Computed values

| Compound | Symmetry | System | Theory | Remark | Result |
|---|---|---|---|---|---|
| amorphous TiO2 with 4.1 OH per nm² | - | reaction [C2H5O]* + Hf(NMe2)4 → NMe2* + [C2H5O]Hf(NMe2)3 (Hf(NMe2)4 = tetrakis(dimethylamido)hafnium) at a full inhibitor layer of ethanol (bound by EtOH + OH* → C2H5O* + H2O; 4.1 per nm²), less one molecule per cell,, 1.46 nm² cell, gas at 10 Pa | transition-state theory on rev-vdW-DF2//r²SCAN+rVV10 | not checked against measurements; a higher saddle may lie on the way; no saddle was found; one patch of a glass that a learned potential made; the products lie above the transition state; with estimated vibrations | log10 of the reactive sticking coefficient at 250 °C -0.9 |
| F* on Al/Rh-terminated RhAl(110) | - | - | rev-vdW-DF2 | this method missed its lab check | ΔE_ads (negative for stable adsorption) -4.72 eV; ΔE_f [HF(g)/H₂(g) reference] -0.83 eV |
| rutile SnO2 | P42/mnm | interstitial Fe, charge +3, 5 unpaired electrons | PBEsol (partly with r²SCAN force constants) + T-matrix | not checked against measurements; the defect's scattering is probably a little low; a weak resonance can come from the cell's size; leaves out scattering by the defect's spin or reorientation; rough, as an atom is too loosely held to be harmonic | phonon-scattering resonance frequency f_res 1.1 THz |
| RhCl(PF₃)* → Rh(PF₃)* + Cl* on Rh(211) | - | - | harmonic transition-state theory on RPBE//rev-vdW-DF2 | - | log10 of the forward rate constant in s⁻¹ at 200 °C 12.3; log10 of the forward rate constant in s⁻¹ at 300 °C 12.3; log10 of the forward rate constant in s⁻¹ at 400 °C 12.4; log10 of the reverse rate constant in s⁻¹ at 300 °C, per site at unit coverages 9.7 |
| gas-phase dissociative ionization e⁻ + CH2SiMe3 → SiMe3 + CH2⁺ + 2 e⁻ | - | parent molecule: trimethylsilylmethyl radical | B2GP-PLYP-D3(BJ)//ωB97X-D3(BJ) | not checked against measurements | thermodynamic energy threshold E_thr at 0 K 14.56 eV |
| Si dangling bond (backed by two Si and one O) near the interface of SiO2 on Si(001) under 1.5% biaxial tension | - | 0.8 Å from interface 2 on the Si side | HISS | one site in one model; one charge is only metastable; the same calculation in HSE06 failed its lab check | E_t − E_v (0/-1), Si 1.64 eV |
| wurtzite ZnO with In on 12.5% of the cation sites and compensating vacancies on 6.25% of the cation sites | - | stress-free, one quasi-random Zn39In6O48 cell | r²SCAN+rVV10 | - | effective coordination number (ECN) of Zn 4.0; mean interatomic distance from Zn to its bonded neighbors 1.969 Å; effective coordination number (ECN) of In 4.2; mean interatomic distance from In to its bonded neighbors 2.075 Å; effective coordination number (ECN) of O 3.7; mean interatomic distance from O to its bonded neighbors 1.980 Å |
| Ta2N | P-31m | dissolved Au, rich limits set by the pure elements or spontaneous vacancies, ignoring other compounds | PBEsol on r²SCAN geometries | not checked against measurements | activation energy for interstitial diffusion at equilibrium under Ta-rich conditions, referenced to the most stable site 5.32 eV; activation energy for interstitial diffusion at equilibrium under N-rich conditions, referenced to the most stable site 6.90 eV |
| bare (0001)-oriented α-Al₂O₃ substrate | - | ordered monolayer of the carboxylic acid C11H5F17O2 (R-COOH → RCOO* + H*, R = 1H,1H,2H,2H-perfluorodecyl, H* on a surface anion), 2-molecule cell, 3.41 molecules/nm² | rev-vdW-DF2 | this kind of calculation missed its lab check; such tilts were far too large; includes a rearrangement of the surface | average angle between the molecular tails and the surface normal 36 deg |
| 4H-silicon carbide | - | phosphorus–vacancy defect pair (P(Si)–Vac(C)), 4H polytype, charge +1, on the C site with 4 Si at 1.88 to 1.90 Å and the Si site with 4 C at 1.89 to 1.90 Å, atom: C with 1 P at 1.86 Å and 3 Si at 1.88 to 1.90 Å, 1.9 Å from the defect | PBEsol ΔSCF on r²SCAN geometries | such values missed their lab check | ΔE_B(C 1s) relative to the same site in the perfect lattice 0.71 eV; C 1s XPS chemical shift vs. the mean of all carbon sites in the defect-free crystal 0.73 eV |
| Sc(OH)⁺ + O + 2e⁻ channel in electron ionization of gaseous ScO(OH) | - | - | r²SCAN-D4//ωB97X-D3(BJ) | not checked against measurements | thermodynamic energy threshold E_thr at 0 K 13.08 eV |
| a-InGaZnO₄ at a low density of 5.53 g/cm³ | - | O atom (bonded to 3 In and 1 Zn; 2.92 Å from the defect) at interstitial H (charge -1; as H on metal; nearest metals In at 1.8 Å, In at 2.1 Å, Zn at 2.9 Å, In at 3.4 Å and In at 3.5 Å) | r2SCAN | not checked against measurements; a learned potential made the glass; usually not the lowest form at this charge; without the cell's charged background, about 0.2 eV higher per unit of positive charge; with the core hole its sign may differ | O 1s binding energy shift in the initial-state approximation, relative to the O mean in the pristine film 0.27 eV; initial-state O 1s core-level binding energy shift relative to the same atom in the defect-free structure -0.13 eV |
| electron-attachment-induced dissociation of gaseous GaF₃·THF into GaF₂·THF and a free F⁻ ion | - | thf: tetrahydrofuran | PBE0-D3(BJ)//ωB97X-D3(BJ) | not checked against measurements | thermodynamic energy threshold E_thr at 0 K 2.21 eV |
| the gas-phase ion-pair formation e⁻ + CrO2HEt → CrO2H⁻ + C2H5⁺ + e⁻ | - | - | ωB97M-V//ωB97X-D3(BJ) | not checked against measurements; unsure, as CCSD(T) disagrees; the double hybrid and the other functionals disagree | thermodynamic energy threshold E_thr at 0 K 7.00 eV |
| SiO₂(101) in the α-cristobalite phase functionalized with Si-H groups at 4.9 nm⁻² | - | reaction Si-H* + HfCl4 → Si-Cl* + HfHCl3, surface cell area 1.63 nm² | r²SCAN+rVV10 | this method missed its lab check on barriers | barrier height measured from the adsorbed state 1.05 eV; E_TS relative to the separated reactants 0.66 eV |
| aqueous cleavage of the Ge-N bond of Ge(OH)3-NHGeH3 (a cluster model of germanium oxynitride) by HCl | - | 3 extra explicit H2O, [preassociated etchant] = 1 M, associative mechanism | ωB97M-V/C-PCM//B3LYP-D4 | this method missed its lab check; the change with temperature is unreliable | log10 k (Eyring, per bond, k in s⁻¹, 80 °C, 1 M preassociated etchant) 6.5 |
| amorphous InGaZnO_x (In/Ga/Zn molar ratio 2/1/3) | - | O atom (bonded to 2 In, 1 Ga and 1 Zn; 3.52 Å from the defect) at interstitial H (charge +1; as a hydroxyl; nearest metals Zn at 2.5 Å, Zn at 2.5 Å, In at 2.7 Å, Zn at 2.7 Å and In at 3.0 Å) | r2SCAN | not checked against measurements; a learned potential made the glass; without the cell's charged background, about 0.2 eV higher per unit of positive charge; with the core hole its sign may differ | O 1s binding energy shift in the initial-state approximation, relative to the O mean in the pristine film 0.19 eV; initial-state O 1s core-level binding energy shift relative to the same atom in the defect-free structure 0.04 eV |
| gas-phase reaction Al(N(CH3)2)(CH3)2 → AlH(CH3)2 + CH3NCH2 | - | - | optB88-vdW//PBE0-D3(BJ) | the same calculation in ωB97M-V missed its lab check on main-group barriers; the saddle lies below the separated products | activation enthalpy ΔH‡ at 298 K, one step 140.6 kJ mol⁻¹ |
| aqueous cleavage of the Si-O bond of Si(CH3)-O at a corner of the cage Si4O6, whose other corners bear H (a cluster model of a low-k organosilicate) by H3PO4 | - | explicit solvation by 3 further H2O, 1 mol dm⁻³ etchant, by an associative mechanism | ωB97M-V/SMD//B3LYP-D4 | this method missed its lab check; in ωB97M-V/SMD it lies below a neighboring minimum, so is no barrier from that side | ΔG at 25 °C from the separated reactants to the first transition state (Si–O bond formation with hydrogen transfer) 63.3 kJ mol⁻¹ |
| the gas-phase reaction [Mg(NH2)2]2 → 2 Mg(NH2)2 | - | - | ωB97M(2)//PBE0-D3(BJ) | not checked against measurements | 298 K dissociation enthalpy 255.6 kJ mol⁻¹ |
| reaction Si(CH3)3(OC(CF3)(CHC(CF3)(O)))* → hfac* + Si(CH3)3* on Cu(111) | - | hfac: hexafluoroacetylacetonate | harmonic transition-state theory on rev-vdW-DF2 | this method missed its lab check on barriers | log10 of the forward rate constant in s⁻¹ at 200 °C -1.9; log10 of the forward rate constant in s⁻¹ at 300 °C 0.7; log10 of the forward rate constant in s⁻¹ at 400 °C 2.5; log10 of the reverse rate constant in s⁻¹ at 300 °C, per site at unit coverages 3.0; log10 of the probability of reaction per surface impingement from the gas at 300 °C -12.1 |
| gas-phase ion-pair formation e⁻ + EtC≡CEt → CH3CH2CCCH2⁺ + CH3⁻ + e⁻ | - | parent molecule: 3-hexyne | CCSD(T)//ωB97X-D3(BJ) | not checked against measurements | thermodynamic energy threshold E_thr at 0 K 11.03 eV |
| gas-phase dissociative ionization e⁻ + BH3(NHMe2) → BH3 + HNMe2⁺ + 2 e⁻ | - | - | ωB97M-V//ωB97X-D3(BJ) | not checked against measurements | thermodynamic energy threshold E_thr at 0 K 9.69 eV |
| gaseous BH(CF3) | - | name: hydrido(trifluoromethyl)boron | ωB97M-V//ωB97X-D3(BJ) | not checked against measurements | AIE 8.76 eV |
| perovskite SrHfO3 with 1 Ca for Hf and 1 O vacancy in 8 formula units | - | lowest arrangement found, stress-free, space group P1, pseudocubic axes a ≤ b ≤ c | PBEsol on r²SCAN+rVV10 geometries | not checked against measurements | site-averaged aa component of the Ca Born effective charge tensor 2.13 e; average Born effective charge of Ca along the b axis 2.94 e; ⟨Z*_cc⟩ of Ca 2.89 e; site-averaged aa component of the O Born effective charge tensor -2.60 e; average Born effective charge of O along the b axis -2.65 e; ⟨Z*_cc⟩ of O -2.64 e |
| gas-phase dissociation GeCl3(Me-amd) → GeCl2(Me-amd) + Cl | - | Me-amd: N,N'-dimethylacetamidinato | B2GP-PLYP-D3(BJ)//ωB97X-D3(BJ) | not checked against measurements | bond dissociation energy (BDE) at 0 K 3.76 eV |
| gas-phase ion-pair formation e⁻ + HfCl2(NMe2) → HfCl(NMe2)⁺ + Cl⁻ + e⁻ | - | - | ωB97M-V//ωB97X-D3(BJ) | not checked against measurements | thermodynamic energy threshold E_thr at 0 K 8.22 eV |
| wurtzite Al₀.₆₇Sc₀.₃₃N with substitutional Ti (4.17% of cations) and substitutional C (4.17% of anions) | - | zero pressure, one Al₃₀Sc₁₆Ti₂C₂N₄₆ SQS, single-domain state | LDA | the same calculation in r2SCAN+rVV10 missed its lab check | d33 39.8 pm/V; d31 -13.7 pm/V; d15 -2.1 pm/V; effective thin-film piezoelectric constant d33,f, clamped in plane, along c 17.67 pm/V |
| gas-phase dissociative electron attachment e⁻ + EtCHO → CH3CHCHO⁻ + H | - | parent molecule: propanal | CCSD(T)//ωB97X-D3(BJ) | not checked against measurements | thermodynamic energy threshold E_thr at 0 K 2.25 eV |
| wurtzite ZnO | P63mc | Mo on Zn's site | r2SCAN | - | shortest Mo–O separation, defect charge +4 1.76 Å; molybdenum displacement from the lattice site in the +4 charge state 0.03 Å; shortest Mo–O separation, defect charge +3 1.81 Å; molybdenum displacement from the lattice site in the +3 charge state 0.29 Å; shortest Mo–O separation, defect charge +2 1.93 Å; molybdenum displacement from the lattice site in the +2 charge state 0.17 Å |
| α-titanium | P6₃/mmc | diffusion of titanium-site aluminum via titanium vacancies, path: the lowest for long-range travel within one plane | PBEsol | a rival form or path lies close; this method missed its lab check | migration volume (positive if pressure raises the barrier) 1.1 Å3; strain derivative of the migration barrier for biaxial strain in the (001) plane (tensile positive) -44 meV/%; smallest signed change in migration barrier per unit tensile strain over all orientations, uniaxial stress along [100] -63 meV/%; maximum strain derivative of the migration barrier over orientations, uniaxial stress along [100] (tensile strain positive) 88 meV/% |
| polar o-Hf₀.₅Zr₀.₅O₂ with 12.5% of the cations replaced by Ga and 3.12% of the O sites left vacant as compensation | - | (001) thin film under 0% biaxial strain, one quasirandom Hf₁₄Zr₁₄Ga₄O₆₂ supercell | r²SCAN+rVV10 | not checked against measurements | orientationally averaged static dielectric constant, clamped cell 23.6; out-of-plane static dielectric constant at fixed strain 27.0; mean optical dielectric constant 4.73; ε_11^S (static, a = long axis) 19.6; static dielectric tensor component ε_22 at constant strain 24.2; static dielectric tensor component ε_33 at fixed strain, with 3 along the polar axis c 27.0 |